{"compound": "permingeatite (Cu3SbSe4)", "system": "Pt substitutional on Cu (site 2 of 2), 1 in 12", "method": "r2SCAN", "a [Å]": 5.668, "length of lattice vector c [Å]": 11.38, "average bond length at the dopant site (4 nearest neighbors) [Å]": 2.442, "relative change in volume per atom [%]": 0.884}
{"compound": "InGaPSb", "space_group": "P3m1", "system": "Te substituting for Sb, 1 in 9", "method": "r2SCAN", "a [Å]": 4.271, "length of lattice vector c [Å]": 6.977, "average bond length at the dopant site (4 nearest neighbors) [Å]": 2.796, "relative change in volume per atom [%]": 1.242}
{"compound": "Pd4Ag", "space_group": "R-3m, No. 166", "method": "r2SCAN", "a [Å]": 2.778, "length of lattice vector c [Å]": 34.38}
{"compound": "LuBiO2", "space_group": "R-3m, No. 166", "method": "r2SCAN", "a [Å]": 3.434, "length of lattice vector c [Å]": 20.71, "calculated density [g/cm^3]": 9.794, "average nearest-neighbour interatomic distance [Å]": 2.285, "shortest interatomic contact [Å]": 2.250}
{"compound": "AgCd2GaS4", "space_group": "Pmn21", "system": "Al substituting for Cd, 1 in 8", "method": "r2SCAN", "a [Å]": 8.160, "b [Å]": 6.900, "length of lattice vector c [Å]": 6.642, "average bond length at the dopant site (4 nearest neighbors) [Å]": 2.299, "relative change in volume per atom [%]": -0.422}
{"compound": "MgAl6HfN8", "space_group": "C2/m, No. 12", "system": "O substitutional on N (site 2 of 4), 1 in 16", "method": "r2SCAN", "a [Å]": 19.33, "b [Å]": 2.916, "length of lattice vector c [Å]": 5.071, "average bond length at the dopant site (6 nearest neighbors) [Å]": 2.122, "relative change in volume per atom [%]": -0.066}
{"compound": "Ti2W3N5", "space_group": "P-6m2, No. 187", "method": "r2SCAN", "a [Å]": 2.864, "length of lattice vector c [Å]": 14.02}
{"compound": "B-Ta2O5", "space_group": "C2/c", "system": "Ir substituting for Ta, 12.5% Ir", "method": "r2SCAN", "a [Å]": 12.83, "b [Å]": 4.844, "length of lattice vector c [Å]": 5.500, "average bond length at the dopant site (6 nearest neighbors) [Å]": 1.959, "relative change in volume per atom [%]": -0.778}
{"compound": "double perovskite Sr2AlTaO6", "space_group": "Fm-3m", "system": "In substituting for Al, 1 in 4", "method": "r2SCAN", "a [Å]": 7.889, "average bond length at the dopant site (6 nearest neighbors) [Å]": 2.076, "relative change in volume per atom [%]": 3.688}
{"compound": "HfTi5Nb2N8", "space_group": "I4/mmm", "system": "Fe substituting for Ti (site 1 of 2), 20% Fe", "method": "PBEsol", "a [Å]": 6.087, "length of lattice vector c [Å]": 8.565, "average bond length at the dopant site (6 nearest neighbors) [Å]": 2.215, "relative change in volume per atom [%]": 0.083}
{"compound": "TaMo", "space_group": "I4/mmm, No. 139", "method": "r2SCAN", "a [Å]": 4.539, "length of lattice vector c [Å]": 12.96, "calculated density [g/cm^3]": 13.78, "average nearest-neighbour interatomic distance [Å]": 2.764, "shortest interatomic contact [Å]": 2.740}
{"compound": "MgZrAuAg", "space_group": "F-43m", "system": "Ta substituting for Zr, 1 in 8", "method": "r2SCAN", "a [Å]": 6.676, "average bond length at the dopant site (8 nearest neighbors) [Å]": 2.810, "relative change in volume per atom [%]": -0.861}